* the aqueous equilibrium [Al(H2O)6]³⁺ + P2O7⁴⁻ ⇌ [Al(HP2O7)(OH)(H2O)3]⁻ + 2 H2O, ligand, in any protonation state: pyrophosphate: PBE0-D3(BJ)/SMD//B3LYP-D4 with no outer waters (remark: the same calculation in ωB97M-V/SMD missed its lab check; the method's mean absolute error on like measurements is 8.8 log units) log10 of the stability constant at 25 °C 48.0
* amorphous SiO2 bearing 4.1 fluorine atoms per square nanometer, reaction Ru(tmm)(CO)3 → Ru(tmm)(CO)2* + CO (Ru(tmm)(CO)3 = tricarbonyl(trimethylenemethane)ruthenium), 1.45 nm² cell: r2SCAN+rVV10 (remark: not checked against measurements; one patch of a glass that a learned potential made; the slab has a lower form) reaction energy from the separated reactants to the adsorbed products 1.16 eV, reaction energy from the separated reactants to the separated products 1.31 eV, E_des of the gaseous product 0.16 eV
* cubic strontium titanium trioxide (space group #221), cubic perovskite structure, in tension along [100], other stresses relaxed: HSE06 on r2SCAN geometries (remark: in r2SCAN the structure is unstable, or nearly so, even before it's strained; on a coarse k-mesh that may miss the band edges) E_g at σ_max(r2SCAN) 2.79 eV
* Ruddlesden-Popper Ca3Zr2O7, (001) film at 0% biaxial strain, space group Cmc21, the ideal Ruddlesden-Popper cell's axes a ≤ b: r2SCAN+rVV10 (remark: not checked against measurements) cell parameter a 4.031 Å, lattice constant b 4.031 Å, cell parameter along the c axis 19.757 Å, V per formula unit 160.50 Å3, mean interoctahedral B–X–B bond angle 146.1 deg
* single gas-phase pair of neutral Li and Tc atoms, lowest electronic state found, positive if the Tc end is positive: scalar-relativistic r2SCAN net electric dipole at a pair distance of 0.1 Å 0.71 D, net electric dipole at a pair distance of 0.125 Å 0.72 D, net electric dipole at a pair distance of 0.15 Å 0.72 D, net electric dipole at a pair distance of 0.2 Å 0.74 D, net electric dipole at a pair distance of 0.25 Å 0.82 D, net electric dipole at a pair distance of 0.3 Å 0.93 D
* decomposition of adsorbed SiH3OCH(CH2N(CH3)2)(CH3) to adsorbed dmap and adsorbed SiH3 on the Ni/Si-terminated (111) surface of NiSi, dmap: 1-dimethylamino-2-propoxide: rev-vdW-DF2 (remark: this method missed its lab check; the path may rise further; it probably has a faster way to split; only an estimate, as no saddle converged) reaction barrier measured from the adsorbed reactant 0.49 eV, E_a,app (from the gas-phase reactant) -0.65 eV
* hydrogen interstitial near the interface between orthorhombic Hf0.5Zr0.5O2(100) and amorphous Al2O3, 2.5 Å into the amorphous Al2O3 from interface 2, bonded to 1 O at charge +1, bonded to 2 Al at charge -1: hybrid DFT (HSE06) (remark: one site in one model) net spin moment of the cell at charge 0 1 μB, d(H–Al), shortest bond of the H atom, q = 0 1.869 Å, q_IAO(H), charge state 0 0.04 e, highest Hirshfeld atomic spin density, on H, q = 0 0.39 μB
* the gas-phase reaction Ru(cyclo[CHCHCHCHN])(EtCp) + SiH(NH2)3 → RuH(EtCp) + Si(NH2)3(cyclo[NCHCHCHCH]), second reactant: a molecular model of a hydride on nitride; surface modeled: silicon nitride: ωB97M-V//ωB97X-D3(BJ) (remark: another of the model's groups binds in the highest saddle, which may lie too low) Eckart κ(T) for the highest transition state at T = 100 °C 1, Eckart κ(T) for the highest transition state at T = 200 °C 1, Eckart κ(T) for the highest transition state at T = 300 °C 1, Eckart κ(T) for the highest transition state at T = 400 °C 1